First-principles data

hcp Ru(0001) / Mo-terminated A15 Mo3Al(001) junction, written bottom/top, 15:4 surface unit cells matched, mismatch strain up to 1.7%, each crystal twisted by 14° from the previous one (close-packed rows) by DFT (r2SCAN) (remark: an idealized interface; the two crystals' first layers interlock; a lower structure may exist) → interlayer spacing (between the lower Ru and the upper Mo3Al) 0.20 Å
bcc Mo(110) / Mo-terminated A15 Mo3Si(001) junction, written bottom/top, 20:6 surface unit cells matched, mismatch strain up to 2%, each crystal twisted by 10° from the previous one (close-packed rows) by DFT (r2SCAN) (remark: an idealized interface; the two crystals' first layers interlock; a layer is distorted or partly rebuilt) → interlayer spacing (between the lower Mo and the upper Mo3Si) 0.31 Å